Simulation summary

At the DFT-r2SCAN level, LaIr2GaSi (#129) shows a bulk modulus of 163 GPa. At the r²SCAN+rVV10 level, Zr3NbC4 (#166) shows a bulk modulus of 254 GPa. At the DFT-r2SCAN level, Er4Pd3Cu (#25) shows a bulk modulus of 90 GPa. At the r²SCAN+rVV10 level, LiWO3 (#161) shows a bulk modulus of 149 GPa.